DFT-HSE06 gives delafossite silver indium oxide (R-3m) a formation energy of -1.07 eV/atom.